DFT results

Compound	Symmetry	System	Method	Result	measured
Li2MnCl4	C2/m, #12	-	r2SCAN+rVV10	density 2.59 g/cm^3; cohesive energy 3.61 eV per atom	-
Ta3Ni6Si2	Im-3m, #229	-	r2SCAN	density 11.53 g/cm^3; energy relative to the most stable decomposition products 69 meV per atom; cohesive energy 6.04 eV per atom; density of states at the Fermi level 0.68 per eV per atom	-
W4Co4B3	Pm	-	PBE	density 13.73 g/cm^3; energy relative to the most stable decomposition products 138 meV per atom; cohesive energy 6.81 eV per atom; density of states at the Fermi level 0.77 per eV per atom	-
BaGd2PdO5	P4/mbm	-	r2SCAN	density 8.25 g/cm^3; energy relative to the most stable decomposition products -24 meV per atom; cohesive energy 6.05 eV per atom	-
Bi8B27O36F9	P1, #1	without spin polarization	r2SCAN+rVV10	density 4.23 g/cm^3	-
CsPrTe2	R-3m	-	PBE	density 5.11 g/cm^3; energy relative to the most stable decomposition products -79 meV per atom	-
InBi	P6/mmm, #191	-	r2SCAN	density 8.92 g/cm^3; cohesive energy 2.28 eV per atom; density of states at the Fermi level 0.471 per eV per atom	-
irarsite (IrAsS)	P2_13, #198	-	r2SCAN	density 10.13 g/cm^3; energy relative to the most stable decomposition products 6 meV per atom; cohesive energy 5.01 eV per atom	IrAsS (pyrite type, Pa-3): density = 10.23 g/cm³ (298 K, X-ray density)
Rh2PbP2	I4/mmm, #139	-	r2SCAN	density 8.51 g/cm^3; cohesive energy 4.55 eV per atom; density of states at the Fermi level 0.45 per eV per atom	-
Cs2NiI6	Fm-3m, #225	-	r2SCAN+rVV10	density 5.19 g/cm^3; energy relative to the most stable decomposition products 56 meV per atom; cohesive energy 2.57 eV per atom	-
Ca2MnSnO6	P2_1/c, #14	-	r2SCAN+U	density 5.12 g/cm^3; energy relative to the most stable decomposition products 24 meV per atom	-
CsAgI3	I4/mmm, #139	-	r2SCAN+rVV10	density 5.29 g/cm^3; energy relative to the most stable decomposition products 0 meV per atom; cohesive energy 2.52 eV per atom; density of states at the Fermi level 0.21 per eV per atom	-
NaVTeO6	P2_1, #4	-	r2SCAN	density 4.56 g/cm^3; energy relative to the most stable decomposition products 89 meV per atom; cohesive energy 4.51 eV per atom	-
MoSI	F-43m, #216	-	r2SCAN	density 5.90 g/cm^3; energy relative to the most stable decomposition products -3 meV per atom; cohesive energy 4.01 eV per atom	-
CoCrO4	I-4, #82	-	r2SCAN	density 2.45 g/cm^3; cohesive energy 4.84 eV per atom	CoCrO4 (phase not stated): density = 4 g/cm³ (298 K)
Li11BiO8	Cm, #8	without spin polarization	r2SCAN	density 3.83 g/cm^3; cohesive energy 3.96 eV per atom	-